Computed values

1. gas-phase oxidative addition Ru(Me-amd)2(CO) + SiH4 → RuH(Me-amd)2(SiH3)(CO), Me-amd: N,N'-dimethylacetamidinate: ωB97X-D3(BJ) (remark: a species has a lower, rearranged form; the bond is only partly broken in the product) ΔS_rxn at 298 K and 1 bar -172.2 J/(mol K), reaction zero-point energy change ΔE_ZPE 15.4 kJ mol⁻¹
2. the aqueous equilibrium [Pb(NH3)3(H2O)2]²⁺ + NH3 ⇌ [Pb(NH3)4(H2O)]²⁺ + H2O: LC-ωPBE-D3(BJ)/SMD//B3LYP-D4 with no outer waters (remark: the same calculation in ωB97M-V/SMD missed its lab check; the method's mean absolute error on like measurements is 8.8 log units) common logarithm of the equilibrium binding constant at 25 °C 0.9
3. a-Al2O3 with an OH site density of 7.2 sites/nm², reaction OH* + PhPO3H2 → C6H6O3P* + H2O (PhPO3H2 = phenylphosphonic acid), 1.11 nm² cell, gas at 10 Pa: transition-state theory on ωB97M-V//r2SCAN+rVV10 (remark: r2SCAN+rVV10 missed its lab check on sticking probabilities; one patch of a glass that a learned potential made; the slab has a lower form; with estimated vibrations) log10(k_−1/s⁻¹) for the reverse step at 250 °C 9.2, base-10 logarithm of the reactive sticking coefficient, 250 °C 0.0
4. the reaction 1/2 [RhCl(PF3)2]2(g) + 1/2 Zn(C2H5)2(g) → Rh(s) + 1/2 ZnCl2(g) + 2 PF3(g) + 1/2 C2H4(g) + 1/2 C2H6(g): RPBE//rev-vdW-DF2 (remark: this method missed its lab check, putting depositions too far uphill) reaction energy without zero-point or thermal corrections 0.12 eV, reaction free energy at 200 °C with each gas at 1 bar -1.86 eV, reaction free energy at 300 °C with each gas at 1 bar -2.23 eV, reaction free energy at 400 °C with each gas at 1 bar -2.59 eV
5. gas-phase dissociation SnHEt3⁺ → SnHEt2⁺ + C2H5: ωB97M-V//ωB97X-D3(BJ) (remark: not checked against measurements) dissociation energy (T = 0 K) 1.05 eV
6. amorphous Ta2O5 network, one H2O molecule: PBE0-D3(BJ) on r2SCAN+rVV10 geometries (remark: not checked against measurements; a learned potential made the glass; for the intact gas, which may also react with the glass; in some cells a lower path may be missing, or the top is approximate, as no saddle converged, or the gas reacts beyond the saddle, or one of the path's saddles is unconfirmed, so the barrier may be too low) activation energy for permeation, from the gas phase to the top of the easiest path through the glass (median of 5 cells) 0.98 eV, diffusion energy barrier ΔE_diff (top of the easiest pathway through the glass, with the lowest-energy site as zero), median value for 5 cells 1.87 eV
7. gaseous BFCl, name: chlorofluoroboron: binary-encounter-Bethe (BEB) theory on Hartree-Fock orbitals with an ωB97M-V threshold (remark: not checked against measurements) Maxwellian EII rate coefficient at kT_e = 2 eV 1.2e-16 m³/s, Maxwellian EII rate coefficient at kT_e = 3 eV 9.2e-16 m³/s, Maxwellian EII rate coefficient at kT_e = 5 eV 6.2e-15 m³/s, Maxwellian EII rate coefficient at kT_e = 10 eV 3.4e-14 m³/s
8. silicon-doped Pca2_1 HfO2 (6.25% of cation sites) with the dopants filling neighbouring cation planes perpendicular to the polar c axis successively, stress-free, Hf30Si2O64 cell: r2SCAN (remark: not checked against measurements) unit-cell dimension a 5.282 Å, b 5.015 Å, unit-cell dimension along the c axis 5.045 Å
9. GaSb (F-43m), glide on (110) with slip vector 1/2[1-10]: r2SCAN (remark: not checked against measurements) unstable stacking fault energy γ_usf with relaxation only normal to the slip plane 1294 mJ/m², u_max/u_slip on the γ-line, with relaxation only perpendicular to the slip plane 0.5, τ_max (relaxed only along the normal) 9.86 GPa
10. amorphous oxide of In and Ga in the atomic ratio 3:1, O atom (bonded to 3 In at 2.06 to 2.14 Å), defect-free, quenched sample 3: r2SCAN with semicore states (remark: such values missed their lab check; a learned potential made the glass) ¹⁷O NMR quadrupolar coupling parameter C_Q 3.72 MHz
11. CO elimination from gaseous MnI(CO)5⁺ yielding MnI(CO)4⁺: ωB97M-V//ωB97X-D3(BJ) (remark: not checked against measurements; far from the other functionals; the double hybrid and the other functionals disagree; a ground state's spin is unsure) dissociation energy (T = 0 K) 0.45 eV
12. (101)-oriented alpha-cristobalite SiO2 with 4.9 Q3 Si-OH surface sites per nm², band of the torsion of NH2 bonded to Hf (mixed with the motion of the slab's own bonds; one mode per cell) at the reacting site after the step O-HfCl3* + NH3 → O-HfCl2(NH2)* + HCl (earlier: HfCl4 binds at O-H and loses Cl as HCl), 1.6 nm² cell: rev-vdW-DF2 (remark: not checked against measurements; the product may have lower forms; less sure, as it couples to atoms that were held) integrated IR absorption intensity per cell, polarised along the surface normal 0.6 km/mol
13. gaseous TeMe: PBE0-D3(BJ) (remark: spin-orbit coupling is treated only roughly) molecular dipole moment 1.29 D, ε_HOMO -5.91 eV, calculated frontier orbital energy gap 2.19 eV, E_ZPVE 91.1 kJ mol⁻¹, standard-state entropy at 298 K 263 J/(mol K), harmonic IR peak position of the most intense band 441 1/cm
14. interstitial H near the Al2SiO5/GaN(0001) interface, 5.1 Å into the GaN from interface 2, the N face, (000-1), of GaN against Al2SiO5, bonded to 1 Ga + 1 N at charge +1, bonded to 3 Ga at charge -1: HSE06 (remark: one site in one model; a metastable level; this method missed its lab check) optical (vertical) defect level for charge 0 → -1, referenced to the valence band edge of GaN 3.01 eV, ionic relaxation energy in charge state -1 after a vertical transition from charge state 0 1.11 eV, optical (vertical) defect level for charge -1 → 0, referenced to the valence band edge of GaN 1.01 eV, ionic relaxation energy in charge state 0 after a vertical transition from charge state -1 0.89 eV, 1D configuration coordinate offset ΔQ, charge states 0/-1 2.2 amu^½ Å
15. amorphous HfO2 with 6.7 OH per nm², reaction OH* + PhPO3H2 → C6H6O3P* + H2O (with further changes of bonds; PhPO3H2 = phenylphosphonic acid), 1.19 nm² cell: r2SCAN+rVV10 (remark: not checked against measurements; one patch of a glass that a learned potential made; the gaseous product is hardly bound there) ΔE_rxn (separated reactants → adsorbed products) -2.03 eV
16. BHI2(ads) on Cu(111): rev-vdW-DF2 (remark: some starts fell apart, so it may be short-lived) adsorption-induced change in zero-point energy 0.01 eV, Bader charge on the adsorbate (net) 0.10 e, change in work function due to adsorption of one adsorbate per 0.9 nm² -0.84 eV, highest unscaled harmonic adsorbate frequency ω_max 2631 1/cm
17. aqueous cleavage of the Si-O bond of Si(OPO(OH)2)(OSiH3)2-OSiH3 (a cluster model of SiO2) by water, 3 further explicit waters, in pure water, associative path: ωB97M-V/C-PCM//B3LYP-D4 (remark: this method missed its lab check; the change with temperature is unreliable) lg(k/s⁻¹) per bond from Eyring theory in pure H2O at 80 °C 3.0, lg(k/s⁻¹) per bond from Eyring theory in pure H2O at 160 °C 4.3
18. gaseous Pt(CO)3(PH3)⁻, doublet, in loosely held pieces, anion of: tricarbonyl(phosphine)platinum: ωB97X-D3(BJ) q_Hirshfeld(Pt) -0.02 e, Hirshfeld spin density on Pt 0.17
19. one Pb atom on free-standing pristine graphene: HSE06+rVV10 on r2SCAN+rVV10 geometries (remark: not checked against measurements) permeation barrier across the sheet, referenced to the landing site 13.30 eV
20. tetragonal (P42/nmc) phase of HfO2 doped with Gd on 6.25% of cation sites, with 1.56% of the O sites vacant for charge compensation, clamped to the polar phase's (111) plane at +1% biaxial strain, in its own lowest orientation, one quasi-random Hf30Gd2O63 cell: r2SCAN+rVV10 (remark: the tetragonal cell is distorted, and is tetragonal only on average) cell volume normalized per cation site 33.51 Å3, average in-plane normal stress, (σ1 + σ2)/2, tension positive 0.0 GPa
21. isolated neutral Ti–La diatomic system, lowest electronic state found, head-on collision, by centre-of-mass energy: scalar-relativistic MP2 (remark: not checked against measurements; far from CCSD(T), as second order isn't enough) distance of closest approach r0 at E = 10 eV 1.595 Å
22. aqueous oxidation of the Si-H bond of Si(OSiH3)3-H (a cluster model of silicon's native oxide) by peracetic acid, 3 further explicit waters, etchant at 1 mol/L, multistep oxidation: PBE0-D3(BJ)/SMD//B3LYP-D4 (remark: this method missed its lab check) Gibbs free energy of the reactant complex relative to the separated reactants at 25 °C 26.7 kJ mol⁻¹, free energy ΔG of the reaction intermediate referenced to infinitely separated reactants (adduct, 25 °C) 72.4 kJ mol⁻¹, G_rel of TS2 (H–O formation + Si–H scission + O–O scission + H transfer, 25 °C, zero at isolated reactants) 96.0 kJ mol⁻¹, G(product complex) − G(separated reactants) at 25 °C -427.2 kJ mol⁻¹
23. model native oxide of Mo: a-MoO3, 4.1 OH nm⁻², reaction O-H* + MoO2(acac)2 → O-MoO2(acac)* + Hacac (MoO2(acac)2 = bis(acetylacetonato)dioxomolybdenum), 1.46 nm² cell, gas at 10 Pa: transition-state theory on HSE06-D3(BJ)//r2SCAN+rVV10 (remark: not checked against measurements; a structure isn't fully relaxed; one patch of a glass that a learned potential made; with estimated vibrations) lg(k_des/s⁻¹) for gaseous product desorption, T = 250 °C 12.2
24. dissociation of adsorbed SiF2CH3 into adsorbed SiFCH3 and F on Ir(111): harmonic transition-state theory on optB88-vdW//rev-vdW-DF2 (remark: the same calculation in rev-vdW-DF2 missed its lab check on barriers) log10 kf(200 °C) in s⁻¹ -2.6, log10 kf(300 °C) in s⁻¹ 0.1, log10 kf(400 °C) in s⁻¹ 2.0, log10 kb (s⁻¹ per site, unit coverages) at 300 °C 9.7
25. amorphous Si3N4 with 4.3×10¹⁴ cm⁻² NH2 and 4.3×10¹⁴ cm⁻² NH, reaction N-H* + Ru(EtCp)(dmpd) → N-Ru(dmpd)* + EtCpH (Ru(EtCp)(dmpd) = (2,4-dimethylpentadienyl)(ethylcyclopentadienyl)ruthenium) at a full inhibitor layer of acetic acid (bound by AcOH + NH2* → C2H3O2* + NH3; 4.3 per nm²), less one molecule per cell,, 1.16 nm² cell: optB88-vdW//r2SCAN+rVV10 (remark: not checked against measurements; a spectator ligand has slipped on or left its metal; its edge-sharing tetrahedra may be unusually reactive; one patch of a glass that a learned potential made; the slab has a lower form) apparent activation energy relative to the separated reactants 1.68 eV, ETS − EIS, with the adsorbed state as initial state (IS) 2.94 eV, change in transition-state energy due to the inhibitor (inhibited − uninhibited, most favorable site on each) 0.85 eV, ΔE_rxn (separated reactants → adsorbed products) 1.20 eV
26. Mo (Im-3m), freestanding 0.73 nm (111) film, 8 atomic layers, with 5.8 H atoms/nm² adsorbed in an ordered layer on the top face, 300 K, current along [10-1]: RPBE on rescaled r2SCAN geometries (remark: not checked against measurements) conductance per unit width in the ballistic limit 4.85 G₀/nm, conductance per unit cross-section in the ballistic limit 0.512 ×10¹⁵ S/m², specific ballistic conductance (G/A) divided by its bulk value 0.439, conductivity relative to bulk at the same constant relaxation time 0.127, ballistic conductance relative to the clean film along the same crystal direction 0.680
27. surface reaction Al(C2H5)2F_ads → Al(C2H5)F_ads + C2H5_ads on Al3Ta(110), Al termination: r2SCAN+rVV10//rev-vdW-DF2 (remark: this method puts whole depositions too far uphill) surface reaction energy ΔE, each adsorbate in its own cell 0.35 eV
28. free-standing ZrO2 slab (parent phase: monoclinic P21/c, orientation: (110), cation layers: 8), with 5 H2O taken up on each face per 39 Å² cell: one-shot HSE06 on r2SCAN+rVV10 orbitals and geometries (remark: not checked against measurements; some molecules are loosely bound and turn easily; sensitive to the arrangement of H; the k-mesh can miss a band edge) electron affinity measured from the bulk EC to the mean of the two surface vacuum levels 2.18 eV
29. gas-phase reaction Cu2(Me-amd)2 → 2 Cu(Me-amd), Me-amd: N,N'-dimethylacetamidinate: RPBE//PBE0-D3(BJ) (remark: not checked against measurements) 298 K dissociation enthalpy 363.5 kJ mol⁻¹
30. WSi2 (I4/mmm), free-standing 0.23 nm thick (110) film, 1 atomic layer: r2SCAN (remark: not checked against measurements; magnetic here, unlike the bulk, perhaps spuriously) energy per atom relative to the bulk crystal at 0 K 1.812 eV/atom, energy relative to bulk, normalised to the nominal surface area (T = 0 K) 2.46 J/m^2
31. manganese at the coincidence-lattice interface between the (001) faces of Cu and TiN, one solute atom per 0.83 nm², matched at 13:9 surface cells, rotated by 33.7°, TiN strained by 1.5% and 1.5%: r2SCAN (remark: this method missed its lab check; an idealized interface, with no sites tried inside the TiN) Rice-Wang change in cleavage work per impurity atom (negative when embrittling), impurity left on the Cu side of the cleaved interface 0.30 eV, ΔW_sep (solute on the Cu fracture surface) 0.06 J/m^2
32. hole-induced peroxide defect (self-trapped holes, net charge +2) in amorphous In-Ga-Zn oxide of atomic ratio In:Ga:Zn = 4:1:1, on atoms within a few Å of an O site at the top of the valence band, originally bonded to Ga at 1.83 Å, Zn at 1.94 Å, Zn at 2.10 Å, In at 2.17 Å: HSE06 (relaxed in HSE06) (remark: a learned potential made the glass; not checked against measurements, and a related check on crystals missed; one site in one model) transition level ε(2+/0) measured down from the CBM 1.34 eV, transition level ε(2+/0) measured from the VBM 0.93 eV